| Compound | System | Functional | Remark | Thermochemical threshold energy at 0 K [eV] |
|---|---|---|---|---|
| gas-phase ion-pair formation e⁻ + CF3CF2CHF2 → n-C3F7⁺ + H⁻ + e⁻ | parent molecule: 1,1,1,2,2,3,3-heptafluoropropane | r2SCAN-D4//ωB97X-D3(BJ) | not checked against measurements | 12.59 |
| gas-phase Co(CO)<sub>4</sub>⁺ production via e⁻ + Co(SiCl<sub>3</sub>)(CO)<sub>4</sub> → Co(CO)<sub>4</sub>⁺ + SiCl<sub>3</sub> + 2e⁻ | - | PBE0-D3(BJ)//ωB97X-D3(BJ) | not checked against measurements; the double hybrid and the other functionals disagree; a ground state's spin is unsure | 9.86 |
| the gas-phase ion-pair formation e⁻ + InCl2(OtBu) → InCl(OtBu)⁺ + Cl⁻ + e⁻ | - | r2SCAN-D4//ωB97X-D3(BJ) | not checked against measurements | 7.51 |
| gas-phase dissociative ionization e⁻ + AlCl(OMe) → Al(OMe) + Cl⁺ + 2 e⁻ | - | PBE0-D3(BJ)//ωB97X-D3(BJ) | not checked against measurements | 16.04 |
| the gas-phase dissociative ionization e⁻ + CH2CHO → CH2=C=O⁺ + H + 2 e⁻ | parent molecule: vinoxy radical | PBE0-D3(BJ)//ωB97X-D3(BJ) | not checked against measurements | 11.08 |
| the gas-phase dissociative electron attachment e⁻ + AlH(iBu) → Al(iBu) + H⁻ | - | CCSD(T)//ωB97X-D3(BJ) | not checked against measurements | 1.28 |
| the gas-phase dissociative ionization e⁻ + GeCl3(O2CH) → GeCl2(O2CH)⁺ + Cl + 2 e⁻ | - | PBE0-D3(BJ)//ωB97X-D3(BJ) | not checked against measurements | 11.34 |
| gas-phase dissociative electron attachment e⁻ + Ru(acac)3 → Ru(acac)2 + acac⁻ | acac: acetylacetonato | ωB97M-V//ωB97X-D3(BJ) | not checked against measurements | 0.48 |
| gas-phase dissociative electron attachment e⁻ + c-C4H7F → C4H7⁻ (SMILES [CH]1CCC1) + F | parent molecule: fluorocyclobutane | r2SCAN-D4//ωB97X-D3(BJ) | not checked against measurements | 5.05 |
| the gas-phase dissociative ionization e⁻ + GeHMeCl2 → GeHCl2⁺ + CH3 + 2 e⁻ | - | ωB97M-V//ωB97X-D3(BJ) | not checked against measurements | 11.53 |
| gas-phase dissociative ionization e⁻ + IrCp(NH3) → Ir(NH3)⁺ + Cp + 2 e⁻ | - | PBE0-D3(BJ)//ωB97X-D3(BJ) | not checked against measurements | 10.36 |
| the gas-phase dissociative ionization e⁻ + InMe(NH2)2 → InMe(NH2)⁺ + NH2 + 2 e⁻ | - | CCSD(T)//ωB97X-D3(BJ) | not checked against measurements | 9.44 |